Calculated properties

PET-OMAD-S (machine-learned potential) run on ordered Si0.875Sn0.125 (No. 121) finished: C44 = 53.43 GPa, Poisson's ratio (Voigt–Reuss–Hill average) = 0.273, Vickers hardness predicted by an empirical model = 6.402 GPa, vL (polycrystal) = 6.684 km/s, isotropic aggregate VS = 3.732 km/s, Debye temperature from elastic constants = 444.9 K
PET-OMAD-S+D3(BJ) (machine-learned potential) run on ordered Cd0.6Mg0.4S0.2Te0.8 (No. 160) finished: C44 = 9.96 GPa, Poisson's ratio (Voigt–Reuss–Hill average) = 0.375, vL (polycrystal) = 3.450 km/s, isotropic aggregate VS = 1.544 km/s, Debye temperature from elastic constants = 165.9 K
SevenNet-0 (machine-learned potential) run on AgZn2BO4 (No. 121) finished: C44 = 55.63 GPa, Poisson's ratio (Voigt–Reuss–Hill average) = 0.361, vL (polycrystal) = 5.777 km/s, isotropic aggregate VS = 2.697 km/s, Debye temperature from elastic constants = 408.2 K
PET-OMAD-S (machine-learned potential) run on InAs (No. 136) finished: C44 = 18.02 GPa, Poisson's ratio (Voigt–Reuss–Hill average) = 0.363, Vickers hardness predicted by an empirical model = 2.223 GPa, vL (polycrystal) = 3.609 km/s, isotropic aggregate VS = 1.671 km/s, Debye temperature from elastic constants = 180.6 K; vs measured: InAs (F-43m): Poisson's ratio = 0.3, longitudinal speed of sound = 4.2 km/s, transverse speed of sound = 2.35 km/s; InAs (sphalerite, F-43m): microindentation hardness = 330 kgf/mm², Debye temperature = 249 K
PET-MAD-S 1.6 (machine-learned potential) run on Mg5SSeTe3 (R3m) finished: C44 = 13.01 GPa, Poisson's ratio (Voigt–Reuss–Hill average) = 0.332, vL (polycrystal) = 4.220 km/s, isotropic aggregate VS = 2.119 km/s, Debye temperature from elastic constants = 228.3 K
HISS run on RuCo2Ga (No. 225) finished: C44 = 118.8 GPa, highest spin magnetic moment among all atomic sites = 2.076 μ_B, Poisson's ratio (Voigt–Reuss–Hill average) = 0.271
r²SCAN run on ordered Sn0.8Ge0.2Se (No. 166) finished: C44 = 51.00 GPa, Poisson's ratio (Voigt–Reuss–Hill average) = 0.240, vL (polycrystal) = 4.105 km/s, isotropic aggregate VS = 2.401 km/s, Debye temperature from elastic constants = 266.9 K
PET-MAD-S 1.6 (machine-learned potential) run on Sc2InSe (No. 166) finished: C44 = 54.55 GPa, Poisson's ratio (Voigt–Reuss–Hill average) = 0.279, vL (polycrystal) = 4.862 km/s, isotropic aggregate VS = 2.693 km/s, Debye temperature from elastic constants = 316.6 K